DFT results

AuAsTe, slab model of the (010) surface, about 8 Å thick (on the ordered crystal's own axes), with P for the outermost As by r²SCAN => mean density of states in a window of roughly ±0.2 eV centred on EF 0.319 states/eV per atom